First-principles data

AgSiAs [R3m] by r2SCAN+rVV10 → incompressibility 65 GPa
SmZn3 [Cmcm] by DFT (PBE) (remark: 4f moments left out) → magnetic moment 0.00 Bohr magnetons per atom
BeB2O4 [Cc] by DFT (r2SCAN) → modulus of elasticity in shear 179 GPa, Young's modulus (Y) 434 GPa
PdSnF8 [C2] by DFT (r2SCAN) → F2 release energy 1.76 eV per molecule, first-step weight loss due to F2 release 5.0 %
TaGeSi [P3212] by DFT (r2SCAN) → heat of formation -0.30 eV atom⁻¹
Rb2KTlF6 [Fm-3m] by DFT (r2SCAN) → magnetic moment 0.00 Bohr magnetons per atom
strontium metaniobate [P-3c1] by DFT (r2SCAN) → theoretical density 4.69 g/cm³, E_coh per atom 6.62 eV atom⁻¹; vs experimental value: SrNb2O6 (monoclinic, P21/c): density 5.11 g/cm³ (298 K)
CrMnAs2 [Pmn2_1] by DFT (PBE) → magnetic moment 0.99 Bohr magnetons per atom
BaV2O5(OH) [P1] by r2SCAN+U → magnetic moment 0.00 Bohr magnetons per atom
LiGeN2 [Pna21] by hybrid DFT (HSE06) → largest atom-resolved magnetic moment 0.59 μ_B, magnetisation μ_0M 0.25 T, ferromagnetic stabilization energy relative to the lowest competing magnetic order 6 meV per magnetic atom
Fe3F8 [C2/m] by r2SCAN+U+rVV10 → theoretical density 3.79 g/cm³, formation energy with respect to competing phases 79 meV atom⁻¹
lanthanum oxyiodide [P4/nmm] by rev-vdW-DF2 → heat of formation -2.92 eV atom⁻¹
CsPd2P2 [Cmcm] by r2SCAN+rVV10 → theoretical energy band gap 0.00 eV
Cu2NiO3 [C2/m] by DFT (r2SCAN) → mean atomic volume 9.6 A^3/atom
β-dipotassium ditelluride by r2SCAN+rVV10 → magnetic moment 0.00 Bohr magnetons per atom
CaIn2P2 [P63/mmc] by r2SCAN+rVV10 → magnetic moment 0.00 Bohr magnetons per atom
Na4Mn5O10 [C2/m] by r2SCAN+U+rVV10 → heat of formation -1.99 eV atom⁻¹
BaAu7As [Pmmn] by DFT (r2SCAN) → theoretical density 14.00 g/cm³, formation energy with respect to competing phases 41 meV atom⁻¹, E_coh per atom 3.53 eV atom⁻¹, density of states at the Fermi level 0.34 per eV per atom
GaRuCl7 [P-1] by r2SCAN+rVV10 → heat of formation -1.02 eV atom⁻¹
Ti2NiAl7 [I4/mmm] by DFT (r2SCAN) → magnetic moment 0.00 Bohr magnetons per atom
MnTi3O6 [C2/c] by r2SCAN+U → largest atom-resolved magnetic moment 4.18 μ_B, magnetisation μ_0M 0.00 T, ferromagnetic stabilization energy relative to the lowest competing magnetic order -5 meV per magnetic atom
Tl2MgCl4 [Pbam] by DFT (r2SCAN) → theoretical density 4.96 g/cm³, formation energy with respect to competing phases 3 meV atom⁻¹, E_coh per atom 3.19 eV atom⁻¹
Pb3Ta4O13 [R3m] by DFT (r2SCAN) → incompressibility 125 GPa
Fe3VO6 [P1] by r2SCAN+U (remark: the magnetic order is undecided) → magnetisation μ_0M 0.00 T, ferromagnetic stabilization energy relative to the lowest competing magnetic order -188 meV per magnetic atom